Relaxed structures from a DFT study of these cases:
- an S vacancy with added 2 F near the interface of amorphous HfO2 on monolayer MoS2
- an S vacancy near the interface of amorphous HfO2 on monolayer MoS2

They can include metastable forms and reference structures, such as a clean host or a free molecule. Learned potentials proposed many of the starting structures, and made any amorphous part.

A periodic cell (F2H8Hf46Mo16O96S31, charge -2), relaxed in r2SCAN+rVV10:
199
Lattice="12.6898 0 0 0 10.9897 0 0 0 19.6023" pbc="T T T"
S 4.136 1.428 1.429
S 7.392 1.441 1.399
S 2.508 4.17 1.444
S 0.932 6.938 1.426
S 4.114 6.911 1.428
S 5.729 9.611 1.402
S 2.526 9.73 1.429
S 0.948 1.415 1.499
S 5.689 4.155 1.451
S 8.909 4.172 1.52
S 12.042 4.171 1.493
S 7.32 6.904 1.473
S 10.467 6.923 1.482
S 8.891 9.71 1.504
S 12.036 9.723 1.46
S 10.501 1.459 1.552
Mo 5.781 0.476 2.824
Mo 2.555 0.563 3.025
Mo 7.285 3.24 3.011
Mo 0.951 3.265 3.042
Mo 4.074 3.262 2.988
Mo 2.527 6.018 2.982
Mo 5.695 5.992 3.001
Mo 12.065 6.021 3.025
Mo 7.275 8.741 3.001
Mo 0.95 8.773 2.972
Mo 4.122 8.763 2.963
Mo 10.482 8.76 3.02
Mo 8.887 0.546 3.056
Mo 12.066 0.519 3.085
Mo 10.483 3.282 3.098
Mo 8.882 6.009 3.052
F 3.766 1.726 4.334
S 4.115 6.944 4.533
S 0.981 6.952 4.547
S 2.543 9.665 4.516
S 5.664 9.749 4.51
S 8.854 9.651 4.546
S 0.993 1.43 4.61
S 7.17 1.409 4.554
S 5.671 4.145 4.553
S 2.547 4.215 4.563
S 8.84 4.18 4.613
S 12.088 4.216 4.618
S 7.257 6.929 4.572
S 10.476 6.935 4.59
S 12.081 9.638 4.565
S 10.46 1.437 4.665
F 3.512 0.311 6.205
H 8.999 10.106 6.674
H 11.37 7.52 6.913
H 9.058 3.402 7.161
O 12.027 10.693 7.243
O 12.149 2.563 7.343
O 2.769 2.498 7.437
O 12.227 7.563 7.357
O 9.279 10.715 7.368
Hf 10.807 1.185 7.504
H 6.355 5.423 7.454
O 6.842 6.259 7.568
O 1.586 4.833 7.652
O 3.731 6.491 7.73
O 9.008 2.802 7.926
O 5.452 3.852 7.856
O 4.46 9.695 7.933
O 2.028 9.728 7.953
Hf 3.25 0.574 8.095
O 5.322 1.07 8.277
Hf 3.635 4.543 8.288
O 11.081 4.983 8.342
Hf 1.076 2.918 8.421
Hf 0.119 9.332 8.387
O 7.68 8.931 8.514
Hf 0.147 5.874 8.576
Hf 3.359 8.16 8.644
Hf 6.726 2.568 8.672
Hf 6.1 10.182 8.876
O 1.366 7.527 9.093
O 1.178 1.078 9.183
O 7.638 0.652 9.275
Hf 7.31 6.979 9.29
O 10.572 0.712 9.419
O 10.827 8.828 9.446
Hf 9.223 10.026 9.411
O 9.238 6.428 9.461
O 7.593 4.421 9.593
Hf 9.717 4.388 9.636
O 5.438 8.005 9.629
O 2.994 3.198 9.767
O 0.616 4.298 9.912
O 3.87 5.475 10.219
O 3.291 0.128 10.257
O 0.54 9.741 10.357
O 6.084 2.52 10.546
O 12.301 6.558 10.506
O 11.238 3.179 10.599
O 3.168 8.259 10.769
O 5.932 10.542 10.811
O 8.56 8.524 10.885
O 8.689 2.638 11.012
Hf 10.332 7.347 10.967
Hf 1.358 0.54 11.106
O 6.637 6.194 11.171
Hf 0.978 7.983 11.183
Hf 10.456 1.536 11.31
Hf 4.745 6.938 11.3
O 9.021 10.909 11.33
Hf 7.249 1.039 11.428
O 10.367 5.326 11.409
Hf 3.119 4.006 11.553
Hf 6.985 4.134 11.588
Hf 12.312 4.675 11.667
Hf 4.138 10.173 11.813
O 1.627 5.376 12.02
O 1.919 2.276 12.139
O 12.194 0.755 12.18
O 11.761 8.287 12.162
O 5.061 4.196 12.383
O 5.327 8.589 12.506
O 2.171 10.232 12.465
Hf 8.395 9.287 12.781
O 4.644 0.596 13.047
O 9.418 7.382 13.021
O 1.646 7.865 13.038
O 7.013 2.397 13.057
O 8.338 4.655 13.067
O 3.889 6.5 13.164
O 7.264 10.861 13.191
O 9.948 1.687 13.298
O 12.426 3.566 13.402
O 10.087 9.829 13.545
O 12.315 6.145 13.671
O 2.923 4 13.756
Hf 1.92 6.064 14.015
Hf 11.331 0.354 14.117
Hf 11.196 7.937 14.083
Hf 1.453 2.574 14.151
O 6.162 5.955 14.246
Hf 8.673 2.988 14.306
Hf 5.151 7.74 14.338
Hf 6.012 0.878 14.433
Hf 8.194 6.273 14.412
O 7.323 8.306 14.404
Hf 1.734 9.448 14.373
Hf 4.783 4.467 14.501
O 12.393 9.588 14.565
O 1.857 0.524 14.677
O 3.67 9.069 14.852
O 4.924 2.487 15.162
Hf 11.701 4.767 15.191
O 10.131 6.151 15.163
O 1.069 4.561 15.349
O 12.586 1.734 15.357
O 1.467 7.531 15.387
O 10.325 3.25 15.481
O 7.947 4.512 15.53
O 3.565 5.84 15.513
O 7.651 1.772 15.56
O 5.831 10.284 15.636
O 10.336 0.517 15.8
O 10.075 8.689 15.879
O 2.395 2.578 16.129
O 12.123 6.523 16.448
O 5.377 7.801 16.373
O 7.991 6.928 16.493
O 5.42 4.494 16.621
Hf 7.206 8.889 16.578
Hf 1.409 0.703 16.724
O 1.766 9.664 16.652
Hf 4.022 9.501 16.846
Hf 11.359 2.073 17.041
Hf 4.357 2.437 17.119
Hf 10.309 7.1 17.13
O 8.215 10.515 17.143
O 11.967 4.068 17.175
O 3.469 0.512 17.302
Hf 1.361 3.974 17.311
Hf 7.332 5.062 17.341
Hf 0.958 7.723 17.265
Hf 10.397 10.175 17.343
O 12.207 0.112 17.425
Hf 7.864 1.533 17.529
Hf 3.931 5.987 17.484
O 3.189 7.914 17.807
O 5.917 1.527 17.929
O 1.764 5.915 17.868
O 11.752 8.461 17.932
O 0.678 2.2 18.017
O 7.932 3.418 18.147
O 3.385 3.988 18.063
O 5.788 9.479 18.102
O 9.872 1.262 18.176
O 9.305 5.627 18.219
O 9.116 8.509 18.26
O 5.802 6.091 18.506
H 5.96 10.362 18.468
H 9.678 4.859 18.668
H 5.991 6.806 19.126
H 9.005 8.435 19.214

A periodic cell (F2H8Hf46Mo16O96S31, charge -4), relaxed in r2SCAN+rVV10:
199
Lattice="12.6898 0 0 0 10.9897 0 0 0 19.6023" pbc="T T T"
S 7.507 1.384 1.295
S 2.589 4.11 1.343
S 5.912 4.176 1.303
S 4.221 6.867 1.342
S 1.056 1.346 1.448
S 4.241 1.36 1.385
S 1.03 6.869 1.359
S 7.45 6.932 1.394
S 10.594 6.911 1.425
S 2.612 9.623 1.357
S 12.14 9.683 1.427
S 9.04 4.139 1.484
S 12.164 4.109 1.451
S 5.803 9.737 1.472
S 8.996 9.703 1.474
S 10.596 1.414 1.556
Mo 4.309 3.277 2.761
Mo 5.953 0.667 2.937
Mo 7.39 3.16 2.943
Mo 2.648 5.941 2.893
Mo 5.849 5.979 2.898
Mo 1.046 8.683 2.922
Mo 4.17 8.675 2.908
Mo 2.617 0.387 2.971
Mo 1.085 3.192 2.989
Mo 9.01 6.015 2.985
Mo 12.176 5.967 2.97
Mo 7.394 8.729 2.965
Mo 10.595 8.736 2.988
Mo 8.93 0.539 3.057
Mo 12.203 0.472 3.057
Mo 10.608 3.256 3.067
F 4.2 0.887 4.225
S 2.779 4.07 4.436
S 5.773 9.71 4.445
S 5.784 4.101 4.459
S 8.942 4.163 4.543
S 1.104 6.849 4.489
S 4.239 6.85 4.453
S 7.373 6.899 4.506
S 10.597 6.901 4.542
S 2.615 9.529 4.476
S 8.958 9.621 4.528
S 12.202 9.587 4.532
S 1.135 1.386 4.57
S 10.571 1.403 4.632
S 12.231 4.168 4.566
S 7.371 1.466 4.694
F 3.095 0.348 6.269
H 8.972 10.122 6.636
H 11.487 7.528 6.726
H 8.994 3.394 7.127
O 12.234 7.578 7.339
O 12.002 10.715 7.257
Hf 10.765 1.195 7.449
O 12.098 2.583 7.383
H 6.311 5.46 7.397
O 9.247 10.702 7.362
O 2.762 2.579 7.475
O 6.789 6.289 7.57
O 1.534 4.861 7.66
O 3.675 6.511 7.742
O 8.963 2.835 7.926
O 5.419 3.878 7.869
O 4.397 9.746 7.92
O 1.977 9.73 8.034
Hf 3.194 0.623 8.143
O 5.271 1.099 8.268
Hf 3.594 4.552 8.277
O 11.04 5.006 8.346
Hf 1.036 2.955 8.422
Hf 0.069 9.341 8.387
O 7.628 8.947 8.517
Hf 0.104 5.901 8.571
Hf 3.311 8.187 8.644
Hf 6.692 2.588 8.654
Hf 6.049 10.202 8.862
O 1.326 7.528 9.126
O 1.173 1.112 9.188
O 7.587 0.659 9.264
Hf 7.265 6.997 9.282
O 10.507 0.737 9.391
O 10.782 8.84 9.45
Hf 9.179 10.043 9.393
O 9.19 6.442 9.457
O 7.552 4.435 9.594
Hf 9.674 4.399 9.62
O 5.391 8.036 9.615
O 2.966 3.216 9.791
O 0.572 4.315 9.918
O 3.824 5.497 10.226
O 3.251 0.154 10.295
O 0.485 9.764 10.368
O 6.051 2.529 10.537
O 12.249 6.574 10.51
O 11.189 3.195 10.599
O 3.127 8.289 10.772
O 5.877 10.558 10.803
O 8.512 8.535 10.886
O 8.641 2.642 11.002
Hf 10.284 7.359 10.966
Hf 1.319 0.556 11.113
O 6.588 6.205 11.161
Hf 0.928 8.005 11.189
Hf 10.406 1.544 11.289
Hf 4.702 6.965 11.285
O 8.97 10.919 11.322
Hf 7.2 1.047 11.426
O 10.317 5.339 11.403
Hf 3.08 4.036 11.56
Hf 6.948 4.141 11.585
Hf 12.263 4.693 11.665
Hf 4.098 10.187 11.836
O 1.573 5.394 12.025
O 1.875 2.292 12.147
O 12.147 0.774 12.167
O 11.713 8.3 12.162
O 5.024 4.184 12.381
O 5.289 8.6 12.507
O 2.125 10.249 12.476
Hf 8.346 9.291 12.784
O 9.376 7.388 13.018
O 1.609 7.884 13.041
O 4.615 0.595 13.076
O 6.976 2.395 13.061
O 8.302 4.65 13.06
O 3.839 6.503 13.129
O 7.218 10.864 13.196
O 9.902 1.695 13.284
O 12.383 3.587 13.4
O 10.042 9.839 13.535
O 12.273 6.164 13.671
O 2.88 4.02 13.762
Hf 1.879 6.081 14.015
Hf 11.288 0.367 14.105
Hf 11.15 7.948 14.089
Hf 1.406 2.593 14.155
O 6.124 5.954 14.207
Hf 8.624 2.978 14.324
Hf 5.096 7.727 14.334
Hf 8.152 6.275 14.403
O 7.275 8.307 14.4
Hf 1.697 9.462 14.386
Hf 5.989 0.878 14.467
Hf 4.748 4.471 14.495
O 12.351 9.601 14.553
O 1.809 0.541 14.675
O 3.64 9.094 14.853
O 4.877 2.49 15.145
Hf 11.659 4.779 15.19
O 10.091 6.153 15.157
O 12.537 1.753 15.345
O 1.029 4.585 15.35
O 1.423 7.549 15.388
O 10.287 3.259 15.469
O 7.898 4.516 15.511
O 3.55 5.887 15.484
O 7.611 1.77 15.592
O 5.79 10.305 15.696
O 10.3 0.525 15.783
O 10.032 8.687 15.862
O 2.336 2.597 16.123
O 5.336 7.797 16.338
O 12.081 6.542 16.444
O 7.958 6.912 16.472
O 5.389 4.507 16.585
Hf 7.179 8.865 16.616
O 1.729 9.682 16.647
Hf 1.367 0.721 16.722
Hf 4.009 9.529 16.859
Hf 11.31 2.082 17.038
Hf 4.308 2.467 17.107
Hf 10.266 7.109 17.132
O 8.186 10.516 17.09
O 11.92 4.083 17.164
O 3.428 0.531 17.283
Hf 1.315 3.996 17.318
Hf 7.314 5.048 17.339
Hf 0.918 7.745 17.27
Hf 10.352 10.189 17.337
O 12.169 0.12 17.396
Hf 3.91 6.022 17.472
Hf 7.797 1.5 17.598
O 1.726 5.941 17.835
O 3.148 7.933 17.778
O 5.854 1.615 17.925
O 11.691 8.481 17.916
O 0.622 2.214 18.001
O 3.347 4.031 18.015
O 7.974 3.402 18.085
O 5.765 9.332 18.13
O 9.845 1.226 18.164
O 9.261 5.641 18.212
O 9.03 8.516 18.224
O 5.797 6.103 18.446
H 9.607 4.933 18.771
H 5.916 9.838 18.948
H 5.973 6.694 19.191
H 8.915 8.473 19.184

A periodic cell (F2H8Hf46Mo16O96S31, charge -4), relaxed in r2SCAN+rVV10:
199
Lattice="12.6898 0 0 0 10.9897 0 0 0 19.6023" pbc="T T T"
S 4.047 6.905 1.348
S 2.422 9.623 1.258
S 4.055 1.435 1.403
S 7.294 1.417 1.357
S 0.775 1.456 1.374
S 2.481 4.133 1.421
S 5.674 4.197 1.435
S 0.851 6.879 1.36
S 10.395 6.96 1.437
S 11.912 9.744 1.401
S 11.938 4.176 1.467
S 7.244 7.012 1.459
S 5.635 9.808 1.48
S 8.788 9.763 1.498
S 10.367 1.505 1.556
S 8.772 4.228 1.556
Mo 2.369 0.466 2.757
Mo 2.481 5.998 2.925
Mo 0.857 8.742 2.863
Mo 3.985 8.749 2.885
Mo 11.986 0.55 3.022
Mo 5.73 0.692 2.998
Mo 7.184 3.134 3.029
Mo 0.876 3.248 2.984
Mo 4.107 3.266 2.971
Mo 11.979 6.03 2.986
Mo 5.633 6.087 2.963
Mo 8.827 6.131 3.043
Mo 7.185 8.83 3.012
Mo 10.399 8.78 2.995
Mo 8.771 0.581 3.085
Mo 10.386 3.324 3.094
F 4.413 1.729 4.348
S 2.426 9.702 4.381
S 1.015 1.403 4.501
S 2.507 4.167 4.513
S 5.638 4.258 4.53
S 0.924 6.95 4.471
S 4.021 6.966 4.483
S 12.033 9.657 4.489
S 5.516 9.772 4.493
S 8.73 4.237 4.596
S 12.034 4.227 4.573
S 7.173 7.009 4.551
S 10.439 6.977 4.594
S 8.786 9.676 4.556
S 7.23 1.44 4.743
S 10.416 1.468 4.659
F 3.405 0.341 6.168
H 8.982 10.12 6.634
H 11.515 7.515 6.735
H 9.035 3.377 7.117
O 12.06 10.706 7.241
O 12.273 7.562 7.337
Hf 10.814 1.182 7.434
O 2.806 2.525 7.445
O 12.15 2.569 7.372
H 6.372 5.424 7.408
O 9.316 10.669 7.36
O 6.849 6.255 7.572
O 1.599 4.835 7.653
O 3.747 6.484 7.738
O 9.012 2.816 7.916
O 5.475 3.846 7.863
O 4.471 9.7 7.904
O 2.044 9.718 7.957
Hf 3.264 0.575 8.058
O 5.333 1.065 8.259
Hf 3.652 4.527 8.268
O 11.098 4.988 8.336
Hf 1.093 2.923 8.409
Hf 0.133 9.329 8.36
O 7.689 8.923 8.51
Hf 6.75 2.557 8.645
Hf 0.162 5.879 8.556
Hf 3.373 8.161 8.626
Hf 6.111 10.177 8.855
O 1.386 7.518 9.097
O 1.218 1.078 9.163
O 7.649 0.636 9.256
Hf 7.326 6.973 9.28
O 10.563 0.721 9.377
O 9.252 6.421 9.45
O 10.848 8.822 9.443
Hf 9.242 10.02 9.383
O 7.61 4.415 9.589
Hf 9.733 4.379 9.609
O 5.452 8.009 9.613
O 3.01 3.2 9.769
O 0.626 4.292 9.902
O 3.893 5.468 10.216
O 3.314 0.122 10.251
O 0.556 9.742 10.339
O 6.11 2.505 10.529
O 12.318 6.554 10.495
O 11.247 3.175 10.588
O 3.186 8.259 10.754
O 5.946 10.533 10.796
O 8.576 8.511 10.878
O 8.702 2.621 10.995
Hf 10.35 7.34 10.954
Hf 1.387 0.534 11.083
O 6.65 6.185 11.161
Hf 0.992 7.987 11.17
Hf 10.471 1.521 11.276
Hf 4.761 6.939 11.279
O 9.035 10.896 11.313
Hf 7.266 1.024 11.416
O 10.382 5.32 11.392
Hf 3.144 4.007 11.547
Hf 7.007 4.118 11.575
Hf 12.326 4.671 11.651
Hf 4.157 10.166 11.805
O 1.641 5.366 12.012
O 12.212 0.749 12.149
O 1.944 2.264 12.129
O 11.78 8.28 12.151
O 5.085 4.165 12.374
O 5.343 8.58 12.497
O 2.187 10.222 12.451
Hf 8.411 9.27 12.774
O 7.035 2.373 13.05
O 9.44 7.366 13.012
O 1.672 7.857 13.023
O 4.672 0.569 13.056
O 8.362 4.631 13.052
O 3.905 6.481 13.133
O 7.281 10.842 13.185
O 9.966 1.672 13.273
O 12.447 3.56 13.384
O 10.106 9.815 13.527
O 2.943 3.994 13.747
O 12.333 6.139 13.658
Hf 1.942 6.057 14.004
Hf 11.352 0.345 14.091
Hf 1.471 2.566 14.136
Hf 11.214 7.926 14.079
O 6.185 5.934 14.212
Hf 8.688 2.959 14.306
Hf 5.166 7.713 14.326
Hf 6.042 0.854 14.448
Hf 8.215 6.253 14.398
O 7.34 8.284 14.391
Hf 1.761 9.436 14.366
Hf 4.806 4.451 14.491
O 12.417 9.579 14.539
O 1.877 0.515 14.657
O 3.7 9.064 14.846
O 4.941 2.468 15.138
Hf 11.721 4.755 15.177
O 10.152 6.13 15.151
O 12.602 1.725 15.327
O 1.09 4.558 15.333
O 1.48 7.524 15.372
O 10.349 3.234 15.456
O 7.961 4.492 15.507
O 3.601 5.847 15.489
O 7.675 1.744 15.568
O 5.851 10.276 15.675
O 10.366 0.496 15.772
O 10.099 8.662 15.859
O 2.406 2.573 16.104
O 5.401 7.776 16.338
O 12.145 6.511 16.436
O 8.021 6.894 16.473
O 5.445 4.48 16.586
Hf 7.239 8.845 16.603
O 1.793 9.656 16.63
Hf 1.433 0.694 16.704
Hf 4.066 9.499 16.848
Hf 11.376 2.056 17.022
Hf 4.368 2.439 17.101
O 11.984 4.055 17.149
Hf 10.334 7.084 17.128
O 8.249 10.488 17.088
O 3.488 0.504 17.276
Hf 1.38 3.971 17.298
Hf 7.37 5.026 17.335
Hf 0.984 7.718 17.26
Hf 10.423 10.164 17.333
O 12.236 0.097 17.386
Hf 3.966 5.986 17.479
Hf 7.861 1.48 17.562
O 1.787 5.913 17.834
O 3.209 7.904 17.762
O 5.918 1.561 17.893
O 11.768 8.455 17.9
O 0.691 2.19 17.976
O 3.4 3.995 18.024
O 9.905 1.208 18.147
O 8.008 3.377 18.088
O 5.83 9.32 18.128
O 9.318 5.616 18.208
O 9.122 8.501 18.238
O 5.846 6.057 18.469
H 9.661 4.919 18.782
H 5.994 9.937 18.859
H 6.04 6.635 19.223
H 9.005 8.435 19.195

A periodic cell (F2H8Hf46Mo16O96S31, charge -4), relaxed in r2SCAN+rVV10:
199
Lattice="12.6898 0 0 0 10.9897 0 0 0 19.6023" pbc="T T T"
S 4.174 1.41 1.349
S 7.47 1.411 1.31
S 5.835 4.231 1.303
S 2.552 9.65 1.35
S 0.969 1.386 1.448
S 2.609 4.081 1.428
S 0.999 6.878 1.38
S 4.177 6.893 1.377
S 10.547 6.933 1.448
S 7.392 6.96 1.428
S 12.073 9.706 1.432
S 12.128 4.147 1.456
S 8.982 4.176 1.51
S 8.932 9.732 1.496
S 5.746 9.777 1.474
S 10.545 1.461 1.557
Mo 2.512 0.428 2.946
Mo 5.885 0.735 2.908
Mo 4.398 3.257 2.865
Mo 2.614 5.963 2.926
Mo 5.799 6.002 2.945
Mo 1 8.713 2.926
Mo 4.114 8.729 2.924
Mo 1.001 3.197 3.018
Mo 7.292 3.212 2.951
Mo 12.138 5.991 2.99
Mo 8.961 6.051 3.012
Mo 7.327 8.774 2.983
Mo 10.532 8.763 3
Mo 12.13 0.501 3.063
Mo 8.911 0.569 3.063
Mo 10.581 3.3 3.079
F 4.019 1.291 4.127
S 2.743 4.09 4.446
S 5.697 9.806 4.445
S 8.887 4.187 4.547
S 1.065 6.887 4.501
S 4.185 6.902 4.479
S 7.327 6.949 4.531
S 2.558 9.591 4.479
S 12.145 9.609 4.534
S 8.901 9.657 4.532
S 1.062 1.388 4.58
S 10.525 1.446 4.643
S 5.794 4.179 4.57
S 12.184 4.207 4.603
S 10.554 6.933 4.559
S 7.323 1.484 4.674
F 3.345 0.351 6.225
H 8.967 10.129 6.641
H 11.484 7.531 6.736
H 8.994 3.397 7.13
O 12.236 7.579 7.344
O 12.005 10.717 7.26
O 12.106 2.582 7.385
H 6.325 5.459 7.391
O 9.253 10.704 7.367
Hf 10.768 1.199 7.454
O 2.754 2.544 7.467
O 6.8 6.285 7.578
O 1.548 4.851 7.662
O 3.693 6.506 7.749
O 8.968 2.835 7.927
O 5.422 3.865 7.882
O 4.419 9.725 7.933
O 1.992 9.741 7.989
Hf 3.212 0.603 8.11
O 5.286 1.089 8.282
Hf 3.601 4.55 8.281
O 11.051 5.005 8.349
Hf 1.044 2.944 8.428
Hf 0.083 9.344 8.382
O 7.643 8.943 8.525
Hf 0.115 5.898 8.569
Hf 3.322 8.182 8.644
Hf 6.701 2.582 8.664
Hf 6.065 10.197 8.872
O 1.336 7.536 9.114
O 1.169 1.101 9.189
O 7.602 0.658 9.274
Hf 7.277 6.991 9.29
O 10.515 0.74 9.395
Hf 9.192 10.042 9.398
O 9.204 6.442 9.462
O 10.798 8.843 9.453
O 7.563 4.436 9.602
Hf 9.685 4.399 9.625
O 5.405 8.026 9.626
O 2.966 3.218 9.786
O 0.581 4.315 9.919
O 3.839 5.491 10.228
O 3.265 0.149 10.28
O 0.506 9.76 10.361
O 6.062 2.527 10.547
O 12.265 6.574 10.508
O 11.201 3.195 10.603
O 3.137 8.282 10.77
O 5.897 10.553 10.812
O 8.528 8.534 10.892
O 8.654 2.643 11.009
Hf 10.299 7.361 10.968
Hf 1.334 0.554 11.11
O 6.602 6.204 11.174
Hf 0.942 8.003 11.187
Hf 10.42 1.544 11.294
Hf 4.713 6.96 11.29
O 8.985 10.918 11.329
Hf 7.215 1.046 11.434
O 10.332 5.34 11.407
Hf 3.092 4.03 11.562
Hf 6.959 4.14 11.593
Hf 12.276 4.693 11.666
Hf 4.11 10.188 11.831
O 1.589 5.391 12.026
O 1.891 2.289 12.147
O 12.161 0.77 12.167
O 11.729 8.299 12.165
O 5.034 4.185 12.387
O 5.296 8.6 12.508
O 2.14 10.246 12.473
Hf 8.361 9.291 12.789
O 9.39 7.388 13.024
O 1.621 7.881 13.041
O 4.628 0.594 13.073
O 6.987 2.396 13.067
O 8.315 4.65 13.067
O 3.852 6.502 13.139
O 7.234 10.865 13.204
O 9.916 1.694 13.289
O 12.397 3.584 13.4
O 10.057 9.837 13.54
O 12.285 6.161 13.671
O 2.892 4.017 13.763
Hf 1.891 6.079 14.018
Hf 11.302 0.366 14.109
Hf 11.164 7.946 14.094
Hf 1.419 2.591 14.156
O 6.135 5.953 14.218
Hf 8.637 2.979 14.329
Hf 5.111 7.73 14.336
Hf 8.164 6.275 14.408
O 7.287 8.306 14.401
Hf 1.711 9.46 14.384
Hf 5.997 0.878 14.47
Hf 4.757 4.471 14.503
O 12.365 9.6 14.556
O 1.822 0.539 14.675
O 3.652 9.094 14.856
O 4.888 2.49 15.154
Hf 11.671 4.777 15.192
O 10.102 6.151 15.161
O 12.549 1.751 15.347
O 1.041 4.582 15.353
O 1.436 7.548 15.388
O 10.299 3.258 15.473
O 7.91 4.517 15.519
O 3.556 5.878 15.495
O 7.622 1.77 15.595
O 5.802 10.306 15.698
O 10.313 0.522 15.786
O 10.046 8.685 15.869
O 2.348 2.596 16.126
O 5.348 7.801 16.339
O 12.093 6.543 16.44
O 7.971 6.915 16.478
O 5.397 4.506 16.598
Hf 7.189 8.867 16.619
O 1.741 9.68 16.648
Hf 1.379 0.719 16.724
Hf 4.019 9.526 16.862
Hf 11.322 2.081 17.041
Hf 4.317 2.465 17.117
Hf 10.279 7.106 17.137
O 8.199 10.514 17.097
O 11.931 4.083 17.166
O 3.439 0.529 17.286
Hf 1.326 3.994 17.322
Hf 7.322 5.051 17.347
Hf 0.93 7.744 17.271
Hf 10.366 10.188 17.343
O 12.182 0.118 17.4
Hf 3.916 6.016 17.482
Hf 7.808 1.501 17.597
O 1.733 5.94 17.842
O 3.159 7.931 17.782
O 5.865 1.607 17.929
O 11.707 8.477 17.919
O 0.632 2.212 18.002
O 3.352 4.028 18.028
O 7.972 3.403 18.095
O 5.777 9.332 18.134
O 9.854 1.228 18.166
O 9.267 5.644 18.222
O 9.052 8.518 18.237
O 5.804 6.119 18.449
H 9.603 4.947 18.8
H 5.924 9.849 18.947
H 5.984 6.707 19.195
H 8.936 8.463 19.195
